Simulation summary

Q: What does r2SCAN give for ZrSi6 (space group No. 141)?
A: The D_calc is 3.28 g cm⁻³, the signed distance to the hull of all other phases (positive above) is 322 meV/atom, the E_coh is 4.77 eV per atom and the N(E_F) is 0.53 per eV per atom.

Q: What does r2SCAN+rVV10 give for TbSn3Bi5 (space group No. 10)?
A: The D_calc is 9.32 g cm⁻³, the signed distance to the hull of all other phases (positive above) is 52 meV/atom and the N(E_F) is 0.31 per eV per atom.

Q: What does r2SCAN give for SrCuIn5 (space group C2/c)?
A: The D_calc is 6.71 g cm⁻³, the signed distance to the hull of all other phases (positive above) is 3 meV/atom, the E_coh is 2.84 eV per atom and the N(E_F) is 0.26 per eV per atom.

Task: estimate the r2SCAN result for Al7C (space group P321).
Answer: D_calc 2.85 g cm⁻³, signed distance to the hull of all other phases (positive above) 74 meV/atom, E_coh 4.08 eV per atom and N(E_F) 0.28 per eV per atom

Q: What does r2SCAN give for GeNb2O5 (space group No. 1)?
A: The D_calc is 4.72 g cm⁻³, the signed distance to the hull of all other phases (positive above) is 43 meV/atom, the E_coh is 6.35 eV per atom and the N(E_F) is 0.04 per eV per atom.

Q: What does r2SCAN give for Y2TaO5 (space group No. 84)?
A: The D_calc is 6.67 g cm⁻³, the signed distance to the hull of all other phases (positive above) is 94 meV/atom and the E_coh is 7.31 eV per atom.

Q: What does r2SCAN give for MnAlSi2 (space group No. 51)?
A: The D_calc is 4.04 g cm⁻³, the signed distance to the hull of all other phases (positive above) is 175 meV/atom, the E_coh is 4.10 eV per atom and the N(E_F) is 0.14 per eV per atom.

Q: What does r2SCAN give for Au2GeMoO6 (space group No. 2)?
A: The D_calc is 7.51 g cm⁻³, the signed distance to the hull of all other phases (positive above) is 72 meV/atom and the E_coh is 4.67 eV per atom.